Computed values

mBEEF predicts that the Tl_Ga defect in VGa2Al8 [P-1, #2] (site fraction 1/6) (remark: doubtful: it includes the strain energy of another functional's geometry) has a substitution energy E_sub of 1.16 eV.
PET-OMat-S (machine-learned potential) gives the Bi_Se defect (site 3 of 3) in NbMoSe3Te [P-3m1, #164] (site fraction 1/18) (remark: doubtful: it includes the strain energy of another functional's geometry) a substitution energy E_sub of 1.52 eV.
r2SCAN+rVV10 predicts that the Te_Se defect (site 3 of 4) in SiSe2 [P21/c, #14] (site fraction 1/32) (remark: doubtful: the cell isn't fully relaxed) has a substitution energy E_sub of 0.72 eV.
PET-OMat-S (machine-learned potential) predicts that the Si_Al defect (site 2 of 5) in NbWAl10 [P312, #149] (site fraction 1/40) has a substitution energy E_sub of 0.50 eV.
PBEsol predicts that the Zr_Nb defect (site 1 of 3) in TiNb7 [I4/mmm, #139] (site fraction 1/28) has a substitution energy E_sub of 0.36 eV.
rSCAN gives the Cd_Na defect (site 1 of 2) in Na2AcYSe4 [P2/m, #10] (site fraction 1/8) (remark: doubtful: it includes the strain energy of another functional's geometry) a substitution energy E_sub of 2.68 eV.
SCAN+rVV10 gives the Pb_Sn defect in Na10SrSn12 [I-43m, #217] (site fraction 1/24) (remark: doubtful: it includes the strain energy of another functional's geometry) a substitution energy E_sub of 0.01 eV.
TM predicts that the Cd_In defect (site 2 of 4) in AuInSn [Cm, #8] (site fraction 1/12) (remark: doubtful: it includes the strain energy of another functional's geometry) has a substitution energy E_sub of 0.08 eV.
r2SCAN predicts that Sn substituting for Bi (9-fold site) in Ba7Bi3O2 [I4/mmm] (1 in 6) has a substitution energy E_sub of 0.49 eV.
PBEsol predicts that the Ru_Sb defect in SnSb2Te4 [R-3m, #166] (site fraction 1/8) (remark: doubtful: it includes the strain energy of another functional's geometry) has a substitution energy E_sub of 0.99 eV.
r2SCAN gives the As_Te defect (site 2 of 2) in ordered PtS0.5SeTe0.5 [Pm, #6] (site fraction 1/4) (remark: doubtful: it includes the strain energy of another functional's geometry) a substitution energy E_sub of 0.19 eV.
PBEsol gives the Mo_Al defect in MoSi2-type Au2Al (site fraction 1/9) a substitution energy E_sub of 1.80 eV.
HSE06 gives Hg substituting for Al (next to 6 Al, 3 Ta and 3 Ti) in Ti3Ta2Al2C3 [R3m] (1 in 8) a substitution energy E_sub of 0.89 eV.
SevenNet-l3i5+D3(BJ) (machine-learned potential) gives the Sb_Te defect (next to 2 Cd and 2 Zn) in ordered Cd0.5Zn0.5Se0.25Te0.75 [P-4m2, #115] (site fraction 1/12) a substitution energy E_sub of 1.12 eV.
r2SCAN+D3(BJ) gives the Ge_Cd defect in Sr2PbO4-type Cd2SnO4 (site fraction 1/8) a substitution energy E_sub of 1.24 eV.
r2SCAN predicts that the Cl_Se defect in ordered Al2CS0.5Se0.5 [I-4, #82] (site fraction 1/8) has a substitution energy E_sub of 0.95 eV.
LDA gives Ta substituting for Nb in Sr2AlNbO6 [Fm-3m] (1 in 4) (remark: doubtful: it includes the strain energy of another functional's geometry) a substitution energy E_sub of -0.52 eV.
HSE06 gives the Au_Hg defect (site 3 of 3) in Hg3Zn3SeTe5 [Pm, #6] (site fraction 1/6) (remark: doubtful: it includes the strain energy of another functional's geometry) a substitution energy E_sub of 0.92 eV.
r2SCAN predicts that La substituting for Y (next to 1 C, 2 P and 3 S) in Y8CP3S4 [R-3m] (1 in 16) has a substitution energy E_sub of 0.27 eV.
PBEsol gives I substituting for Br in Cs2AgBiBr6 [I4/mmm] (1 in 18) a substitution energy E_sub of 0.43 eV.
GAM predicts that Ag substituting for Pd (site 2 of 3) in Pd3Cu3In2 [Pmmm] (1 in 12) (remark: doubtful: it includes the strain energy of another functional's geometry) has a substitution energy E_sub of 1.23 eV.
MACE-MPA-0 (machine-learned potential) predicts that the In_Cr defect in A15 Cr3Si (site fraction 1/24) has a substitution energy E_sub of 3.30 eV.
PET-OMat-S (machine-learned potential) predicts that As substituting for Si in Si [Ia-3] (1 in 64) has a substitution energy E_sub of 0.16 eV.
r2SCAN-L predicts that the Ru_Fe defect (next to 6 Fe, 5 Mn and 3 Ni) in Mn3Fe3Ni [R3m, #160] (site fraction 1/12) (remark: doubtful: it includes the strain energy of another functional's geometry) has a substitution energy E_sub of 0.17 eV.